DFT results

ordered Ge₀.₆₈₇₅Si₀.₃₁₂₅O₂ (space group P4̄, tetragonal) by r²SCAN -> modulus of rigidity (G) 23 GPa, Young's modulus 54 GPa
CoRhGa₂ (space group P4/mmm, tetragonal) by r²SCAN -> modulus of rigidity (G) 90 GPa, Young's modulus 234 GPa
Ni₅Mo₂TeO₁₄ (space group R3, rhombohedral) by r²SCAN+U+rVV10 -> modulus of rigidity (G) 45 GPa, Young's modulus 113 GPa
MgHfTe₃ (space group R3̄, rhombohedral) by r²SCAN+rVV10 -> modulus of rigidity (G) 25 GPa, Young's modulus 64 GPa
La3Ru2Sn3 (space group C2/m) by r²SCAN -> modulus of rigidity (G) 34 GPa, Young's modulus 87 GPa
Mn2CrSbO6 (space group P21/c) by r²SCAN+U -> modulus of rigidity (G) 94 GPa, Young's modulus 243 GPa
PmTa₂₆C₂₇ (space group P3̄m1, trigonal) by r²SCAN -> modulus of rigidity (G) 221 GPa, Young's modulus 541 GPa
BeCdSn₂As₄ (space group I4̄2m, tetragonal) by r²SCAN+rVV10 -> modulus of rigidity (G) 35 GPa, Young's modulus 89 GPa